Within r²SCAN, LaPO4 (No. 63) is found to have a Bader partial charge averaged over La sites of 2.32 e, a Bader partial charge averaged over P sites of 3.87 e and a Bader partial charge averaged over O sites of -1.55 e.

Within r²SCAN, ZnAgPdHf (No. 216) is found to have a Bader partial charge averaged over Hf sites of 1.73 e, a Bader partial charge averaged over Pd sites of -1.13 e, a Bader partial charge averaged over Ag sites of -0.72 e and a Bader partial charge averaged over Zn sites of 0.13 e.

Bi3Er5 (No. 62) was studied in r²SCAN+rVV10, where its Bader partial charge averaged over Er sites equals 1.12 e and its Bader partial charge averaged over Bi sites equals -1.87 e.

Within r²SCAN+rVV10, PaTlK2Te4 (No. 10) is found to have a Bader partial charge averaged over K sites of 0.80 e, a Bader partial charge averaged over Tl sites of 0.43 e, a Bader partial charge averaged over Pa sites of 1.91 e and a Bader partial charge averaged over Te sites of -0.98 e.